Simulation summary

formula	case	theory	remark	equilibrium charge state for EF = E_VBM of a-InGaZnO4 [e]	stable charge state with the Fermi level at the conduction band minimum of a-InGaZnO4 [e]
an O vacancy near the interface of amorphous SiO2 on amorphous InGaZnO4 (model 2)	1.7 Å into the amorphous SiO2 from interface 1, at a site bonded to 2 Si	r²SCAN	one site in one model; shallow levels aren't counted; includes a wider rearrangement of the stack	2	0.00
V_O with 2 added F near the a-Al2O3/a-InGaZnO4 interface	within non-crystalline InGaZnO4, 0.2 Å from interface no. 1	HSE06	one site in one model; shallow levels aren't counted	2	0.00